Q: What does GAM give for an Ag1 Cu5 Ni2(110) slab (space group Pmm2) (10.4 Å thin film) (remark: doubtful: it includes the strain energy of another functional's geometry)?
A: The E_surf is 1.20 J m⁻².

Q: What does r2SCAN give for Fe3 Mn1 Ni3 Pt1 (space group Imm2)?
A: The computed E_g is 0.00 eV.

Task: estimate the r2SCAN+SOC result for a Sn1 Te4 Zr1(110) slab (space group Imma) (14.0 Å thin film).
Answer: CBM depth below vacuum 5.36 eV

Task: estimate the r2SCAN result for gallium replacing mercury in Hg1 O2 Rb2 (space group I4/mmm) (substitution level 1/9).
Answer: net spin magnetisation per cell 1 Bohr magnetons and largest single-site spin moment (m_max) 0.140 Bohr magnetons

Task: estimate the HISS result for the (010) surface of Mg2CdTe3 (space group Cc) (20.5 Å film) (remark: doubtful: it includes the strain energy of another functional's geometry).
Answer: E_surf 0.33 J m⁻²

Task: estimate the PBEsol result for ordered GaSb0.5As0.5 (space group Cmmm).
Answer: mixing enthalpy with respect to P42/mnm GaAs and P42/mnm GaSb 14.69 meV/atom

Task: estimate the r2SCAN result for K2NaLiAg4I8 (space group P222).
Answer: absorption edge at α = 10 μm⁻¹ 3.373 eV, optical reflectance for 589 nm light 13.21 %, n at 589 nm 2.142, imaginary part of the refractive index at 589 nm 0.000, n at 193 nm 2.098 and imaginary part of the refractive index at 193 nm 1.123

Task: estimate the AM05 result for N4 Nb2 V1 Zr1 (space group Pmm2).
Answer: density of states within about 0.4 eV of the Fermi energy 0.410 states/eV per atom

Q: What does HSE06 give for Al1 Rb6 Sb3 (space group P2_1/m)?
A: The computed largest E_g near the Fermi energy is 0.885 eV and the computed occupied-unoccupied gap is 0.885 eV.

Q: What does HSE06 give for copper replacing lead in Br3 Li1 Pb1 (space group P2_1/m) (substitution level 1/6)?
A: The lattice constant a is 7.430 Å, the unit-cell parameter b is 4.350 Å, the lattice parameter c is 10.25 Å, the average nearest-neighbor distance at the 6-coordinate dopant site is 2.743 Å and the relative change in mean atomic volume is -2.274 %.

Task: estimate the HSE06 result for InGaAlAsSb2 (space group P1) (remark: doubtful: it includes the strain energy of another functional's geometry).
Answer: mixing enthalpy with respect to Cm Ga2AlAsSb2 and Cm In2AlAsSb2 -4.735 meV/atom

Q: What does PBEsol give for an Al4 Ca2 Cu1 Pd1(010) slab (space group Amm2) (6.2 Å thin film)?
A: The E_surf is 1.34 J m⁻².

Task: estimate the LDA result for the (11-20) surface of Ti2InN (space group P63/mmc) (7.6 Å film).
Answer: E_vac − E_F 3.43 eV

Q: What does r2SCAN+SOC give for a neutral bismuth-on-silver antisite in Ag2 Bi1 F8 Sr1 (space group P-1) (36-atom cell, μ_i = μ_i(pure element)) (remark: doubtful: it includes the strain energy of another functional's geometry)?
A: The formation energy E_f is -4.53 eV.

Q: What does BEEF-vdW give for Ir2 Sn1 U2 (space group P4/mbm)?
A: The total magnetic moment per atom is 0.55 μ_B/atom.

Q: What does PET-OMat-S (machine-learned potential) give for Al1 Ba6 In2 Sn3 (space group Cm)?
A: The transverse elastic wave velocity in the polycrystal is 1.255 km/s and the Debye characteristic temperature from elastic data is 116.6 K.

Task: estimate the r2SCAN result for a Ga1 Ni1 V1(11-20) slab (space group P6_3/mmc) (6.2 Å thin film).
Answer: E_surf 1.97 J m⁻²

Q: What does LDA give for Hf1 Nb1 Zn8 Zr2 (space group Cm)?
A: The density of states within about 0.4 eV of the Fermi energy is 0.907 states/eV per atom.

Task: estimate the PBEsol result for LiBaAlF6 (space group P312).
Answer: elastic tensor component C33 98.74 GPa, elastic tensor component C44 36.76 GPa, ν_H 0.308, polycrystalline P-wave velocity 4.920 km/s, transverse elastic wave velocity in the polycrystal 2.593 km/s and Debye characteristic temperature from elastic data 359.2 K

Q: What does r2SCAN+D3(BJ)-ATM give for a neutral Pt vacancy (site 2 of 3) in ZrSnPt3Se10 (space group P3m1) (45-atom cell, from the pure elements)?
A: The formation energy E_f is 4.14 eV.

Task: estimate the r2SCAN result for the neutral strontium vacancy in O6 Os1 Sr2 (space group P-3) (27-atom cell, μ_i = μ_i(pure element)).
Answer: formation energy E_f 7.76 eV

Task: estimate the r2SCAN result for an Al3 B1 N1 P3(010) slab (space group Cm) (3.5 Å thin film).
Answer: ionization potential (IP) 5.95 eV

Task: estimate the r2SCAN result for the neutral palladium self-interstitial in Pd2 Te3 (space group R-3m) (35-site supercell, μ_Pd at the Pd-rich limit).
Answer: formation energy E_f -0.26 eV

Q: What does r2SCAN give for a neutral Zr vacancy (next to 2 Ni and 10 Si) in Zr2NiSi3 (space group Fmmm) (24-atom cell)?
A: The average outward movement of the atoms coordinating the defect site is -0.034 Å and the maximum displacement of a host atom from its unrelaxed position is 0.118 Å.